| compound | symmetry | system | method | surface formation energy [J m-2] |
|---|---|---|---|---|
| Cu2O | Pn-3m, No. 224 | (1 1 1)-oriented surface, 5.0 Å thick film | PBE | 0.73 |